formula & system & functional & remark & result \\
\hline
reaction Al(CH3)* → Al* + CH3* on Al/Rh-terminated RhAl(110) precovered with 15.8 Al per nm² & 1.01 nm² cell & optB88-vdW//rev-vdW-DF2 & the same calculation in rev-vdW-DF2 missed its lab check on clean surfaces' barriers; the surface itself rearranges & reaction barrier measured from the adsorbed reactant 0.90 eV; reverse barrier referenced to the products adsorbed separately 0.67 eV \\
CCHCHCCHC* → CHCCHCHC* + C* over the Mo/Si-terminated tetragonal MoSi$_{2}$(110) surface & - & rev-vdW-DF2 & this method missed its lab check & reaction barrier measured from the adsorbed reactant 1.75 eV \\